Within r²SCAN, B substituting for Si at the (112)[1-10] symmetric tilt grain boundary in C11b MoSi2 (one solute atom per 0.82 nm²) (remark: not checked against measurements; the solute relaxes over 1 Å off that site) is found to have a lowest segregation energy, referenced to a substitutional site in bulk MoSi2 (negative values favour segregation) of -1.34 eV.